[scalar-relativistic LDA] isolated system of one neutral rubidium atom and one neutral cadmium atom, lowest potential curve found, separated-atom asymptote set to zero (remark: not checked against measurements): interaction energy (0.7 Å apart) = 887.6 eV, interaction energy (0.8 Å apart) = 541.0 eV, interaction energy (0.9 Å apart) = 330.4 eV, interaction energy (1 Å apart) = 206.9 eV, interaction energy (1.1 Å apart) = 133.7 eV, interaction energy (1.2 Å apart) = 88.76 eV
[scalar-relativistic CCSD(T)] an isolated pair of neutral Rb and Sr atoms, lowest electronic state found, relative to the separate atoms (remark: not checked against measurements): interaction energy (4 Å apart) = 0.012 eV